Simulation summary

| Formula | Space group | Functional | Heat of formation [eV per atom] |
|---|---|---|---|
| MgNi4S5 | P6_3/mmc | r2SCAN+rVV10 | -0.71 |
| Cs4Sn2Ge7 | Fmm2 | HSE06 | -0.17 |
| Y2Pt3Si | Cm | r2SCAN | -1.25 |
| IrSbTe4 | P-3m1 | r2SCAN+rVV10 | -0.10 |
| Mg2HfZrO6 | R3 | r2SCAN | -3.39 |
| MnFe3Al8 | C222 | r2SCAN | -0.20 |
| InC2 | P2_1/m | r2SCAN+rVV10 | 0.10 |
| HfTi2O6 | Pbcn | r2SCAN | -3.48 |